- InGaZnO4 in P2/m, No. 10, Li_Zn-V_O complex, row-ordered Ga/Zn, charge state 0, S = 1/2, O site coordinated by 3 In and 1 Zn at an average of 2.12 Å, approximately Cs symmetry: DD-PBE0 on HSE06 geometries (remark: this charge is never the stable one) sum of Ga atomic spin populations 0.02 electrons, sum of In atomic spin populations 0.47 electrons, sum of Li atomic spin populations 0.04 electrons, sum of O atomic spin populations 0.45 electrons, sum of Zn atomic spin populations 0.01 electrons
- alpha-GaN, O_i, Q = -1, S = 1/2, point group ~Cs: PBEsol on HSE06 geometries (remark: this charge is never the stable one) sum of Ga atomic spin populations 0.02 electrons, sum of N atomic spin populations 0.70 electrons, sum of O atomic spin populations 0.28 electrons